| Formula | Space group | System | Functional | Remark | Calculated band gap [eV] |
|---|---|---|---|---|---|
| B$_{2}$AsBi | P-4m2, tetragonal | on the lattice of B2AsSb | PBE+SOC | doubtful: the gap is so narrow that the bands may be crossed or inverted | 0.09 |